Calculated properties

TASK gives near-interface oxygen vacancy in a-HfO2/a-In3GaZn2O8 (6.4 Å deep in the a-In3GaZn2O8 layer measured from interface 1, bonded to 1 Ga, 2 In and 1 Zn) (remark: one site in one model; the glass itself may hold the carrier; a lower structure may be missing; the same calculation in HSE06 missed its lab check) an ε(+2/0) − E_VBM, a-In3GaZn2O8 of 1.86 eV.